Crystal  Symmetry  Case  Functional  Remark  Result
AcRuSi  P4/nmm  -  r2SCAN meta-GGA  -  density 8.16 g/cm³; energy above competing phases -21 meV/atom; cohesive energy 5.60 eV/atom; states at Fermi level 0.64 per eV per atom
LaScCu2  P4/mmm  -  r2SCAN meta-GGA  -  magnetic moment 0.00 μB per atom
Th5O8Te2  I4/mmm  -  r2SCAN+rVV10  -  volume 18.1 Å³ per atom
Er2Ni2I  P63/mmc  -  r2SCAN, for its lowest face  -  surface energy 0.32 J/m²; work function 3.59 eV
crystal of GaSb grown at anion share 0 and a temperature of 700 °C, with germanium doping of 10^18.5 per cm³  -  -  VASP (PBEsol)  in holes, at the solubility limit  log10 of the doping limit per cm³ 20.71
DyNiPt3Al5  Cm  -  r2SCAN meta-GGA  -  formation energy -0.90 eV per atom
TiRe (B2) with Re richness of 0.26  -  -  PBE surface energies in the Wulff construction  -  share of the leading facets 91.0 %
fergusonite LaNbO4  C2/c  -  r2SCAN+rVV10  -  formation energy -3.47 eV per atom
MgPoO3  R-3  -  HSE06 hybrid DFT  -  theoretical band gap 3.26 eV
tetragonal BaNi2As2  I4/mmm  (001) surface, no spin  r2SCAN meta-GGA  -  work function 1.18 eV
Ba2BiPuO6  C2/m  -  r2SCAN meta-GGA  -  formation energy -2.70 eV per atom
Cs3B2C6  R-3m  (0001) facet, another cut  r2SCAN+rVV10  -  surface energy 0.12 J/m²